monoclinic hafnium oxide, F on the O site (F_O), in its lowest form at each charge / r2SCAN meta-GGA (remark: not checked against measurements) / V_rel (q = -1, E_F = VBM): 5.0 Å3 / relaxation volume at charge -1, Fermi level at the bottom of the conduction band: 4.1 Å3 / slope of defect formation energy vs. (001) biaxial tensile strain, charge state -1, Fermi level at VBM: -83 meV/% / slope of defect formation energy vs. tensile strain, uniaxial stress along [100], charge -1, Fermi level at the valence band edge: -88 meV/%
4H-silicon carbide, interstitial Ni atom (Ni_i), in the lowest form on its migration path / DFT (PBEsol) (remark: not checked against measurements) / V_rel (q = 0): 8.5 Å3